Computed values

* Ga2Si (C2/m, no. 12), at the lattice parameters of Ga2Al: PBEsol average Si-site bond length (12 nearest neighbors) 2.828 Å
* Cu3Si2 (C2/m, no. 12): PBEsol average Si-site bond length (12 nearest neighbors) 2.620 Å